Computed values

| formula | space group | case | method | remark | result |
|---|---|---|---|---|---|
| a Ge dangling bond (backed by three Ge) with added SH near the interface of HfO2 on Ge(001) | - | 0.6 Å into the Ge from interface 2, the lower (001) face of Ge against HfO2 | HISS | one site in one model; the site was built around H, so may be tight; a lower structure may be missing; the passivant also bonds to other atoms; includes a wider rearrangement of the stack; a nearby site is lower; a lower state of another sort isn't counted; its depth differs with its charge; not checked against measurements | binding energy (positive if bound) relative to a free SH radical (charge 0 before and after) 3.24 eV; binding energy (positive if bound) relative to a free SH radical (Fermi level at the VBM of Ge) 3.24 eV; binding energy (positive if bound) relative to a free SH radical (Fermi level at mid-gap of Ge) 3.03 eV; binding energy (positive if bound) relative to a free SH radical (Fermi level at the CBM of Ge) 2.56 eV |
| NiSi2 | Fm-3m | Sb migration by the interstitial mechanism | optB86b-vdW on r2SCAN geometries | not checked against measurements | migration barrier (in all three dimensions) 1.47 eV; solution energy at the highest saddle (against bulk Sb) 6.88 eV |